Calculated properties

| compound | symmetry | system | theory | result |
|---|---|---|---|---|
| InGaN2 | P3m1 | neutral In-on-Ga antisite (site 1 of 4), 48-atom cell, from the pure elements | PET-MAD-S 1.6+D3(BJ) (machine-learned potential) | defect formation enthalpy ΔHf 0.81 eV |
| Mo2Si3C5 | Imm2 | - | r2SCAN | formation energy per atom 0.26 eV/atom |